{"formula": "Sr6Zn5In intermetallic", "sg": "Cmmm, #65", "xc": "r²SCAN", "electronic density of states at the Fermi level N(EF) [per eV per atom]": 0.67}
{"formula": "Ti3CrCo2 intermetallic", "sg": "P4/mmm, #123", "xc": "r²SCAN", "mean atomic volume [Å^3/atom]": 13.6}
{"formula": "Tl2UBr2Cl4", "sg": "C2/m, #12", "xc": "r2SCAN+U", "E_f [eV atom⁻¹]": -1.61}
{"formula": "ZnSbO2Cl", "sg": "P2_1/m, #11", "xc": "r2SCAN+rVV10 shifted to the HSE06 gap", "n∞": 2.10, "electronic contribution to the dielectric constant": 4.41, "refractive index at 589 nm": 2.16, "zero-frequency electronic birefringence Δn(0)": 0.116, "birefringence value (Δn) at λ = 589 nm": 0.129, "Abbe number (νd)": 25}
{"formula": "calcium gallium phosphide CaGa2P2", "sg": "P6_3/mmc, #194", "xc": "r²SCAN", "bulk-to-shear modulus ratio": 1.33, "longitudinal elastic wave velocity (vl) [km/s]": 6.11, "speed of sound (transverse waves) [km/s]": 3.75, "Debye-averaged speed of sound [km/s]": 4.13, "T_Debye [K]": 447, "κL,min [W/(m K)]": 1.0}
{"formula": "potassium sodium scandium oxide K2NaScO3", "sg": "Cmme, #67", "xc": "HSE06", "calculated VBM–CBM gap [eV]": 4.25}
{"formula": "Mg3CoCl8", "sg": "R-3m", "xc": "HSE06", "largest sphere-integrated Co moment magnitude [Bohr magnetons]": 2.69}
{"formula": "barium copper silicide BaCu2Si", "sg": "Pmmn, #59", "xc": "r²SCAN", "elastic stiffness constant C44 [GPa]": 17.3, "elastic stiffness constant C55 [GPa]": 20.4, "elastic stiffness constant C66 [GPa]": 31.2}
{"formula": "Ba4Sb6O19", "sg": "I23, #197", "xc": "r²SCAN", "band gap pressure coefficient [meV/GPa]": 46.2, "calculated volume deformation potential of the band gap aV [eV]": -4.74, "calculated dE_g^dir/d ln V [eV]": -4.74, "incompressibility K [GPa]": 103}
{"formula": "wurtzstannite Cu2ZnGeS4", "xc": "r²SCAN", "mh* along a [m_e]": 0.41, "hole effective mass along the c axis [m_e]": 1.8, "hole effective mass along the b axis [m_e]": 2.4}
{"formula": "KHgBC3N3Cl", "sg": "P21/c", "xc": "r²SCAN", "mean atomic volume [Å^3/atom]": 19.7}
{"formula": "Ti4MnPt5", "sg": "Pmmm", "xc": "r²SCAN", "net magnetic moment μ [Bohr magnetons per atom]": 0.13}
{"formula": "Ta3Fe intermetallic", "sg": "P4/mmm, #123", "xc": "r²SCAN", "CIELAB lightness": 80, "color coordinate a*": 2, "CIELAB b*": 4, "chroma (C*ab)": 5}
{"formula": "Th2Hg", "sg": "I4/mcm", "xc": "r²SCAN", "shortest Hg–Hg distance [Å]": 2.94, "shortest Th–Hg bond length [Å]": 3.29}
{"formula": "C30H18F4", "sg": "P-1, #2", "xc": "r2SCAN+rVV10", "valence-band separation Ev1 − Ev2 [eV]": 1.19}
{"formula": "cesium gold fluoride Cs3AuF6", "sg": "P4/mnc, #128", "xc": "r²SCAN", "E_f [eV atom⁻¹]": -2.31}
{"formula": "strontium platinum arsenide SrPtAs", "sg": "P6_3/mmc, #194", "xc": "r²SCAN", "unscreened Drude plasma energy [eV]": 4.79, "smallest principal value of unscreened ħω_p [eV]": 1.41, "lowest-energy plasmon [eV]": 3.34, "width of the transparent region above the plasmon frequency [eV]": 0.00, "plasmonic quality factor −ε1/ε2 at 633 nm": 0.98, "solar absorptance at zero transmittance [%]": 49}
{"formula": "GdO(OH)", "sg": "P21/m", "xc": "r²SCAN", "number of electrons in occupied 1s states per H atom": 0.3, "H 1s-band center vs. VBM (occupied states) [eV]": -5.80}
{"formula": "lanthanum cobalt rhodium oxide La2CoRhO6", "sg": "C2/m, #12", "xc": "r2SCAN+U", "electronic density of states at the Fermi level N(EF) [per eV per atom]": 0.074}
{"formula": "lanthanum scandium nickel silicide LaScNi2Si2", "sg": "P-3m1, #164", "xc": "r²SCAN", "absorption cross section per unit volume of a small sphere in water from 400 to 700 nm [μm²/μm³]": 15, "absorption cross section per unit volume of a small sphere in water from 700 to 1350 nm [μm²/μm³]": 7.3}
{"formula": "cesium zinc scandium fluoride Cs2Zn3ScF12", "sg": "R-3m, #166", "xc": "r²SCAN", "Re(ε) at 633 nm": 1.6, "Im(ε) at 633 nm": 0.57}
{"formula": "scandium copper telluride Sc5Cu2Te", "sg": "I4/mcm, #140", "xc": "r²SCAN", "imaginary part of the interband dielectric function at 3 eV": 8.3, "imaginary part of the interband dielectric function at 5 eV": 6.0}
{"formula": "calcium protactinium plutonium phosphide Ca3Pa2PuP6", "sg": "C2/m, #12", "xc": "r²SCAN", "bulk resistivity times mean free path along the axis where the product is largest [×10⁻¹⁶ Ω m²]": 62.0, "spin polarization of the current [%]": 11}
{"formula": "Cs4Rb2BiSb", "sg": "P-6m2", "xc": "HSE06", "calculated smallest direct gap [eV]": 0.73, "calculated band gap including spin-orbit coupling [eV]": 0.25, "calculated lowest direct bandgap including spin-orbit interaction [eV]": 0.34}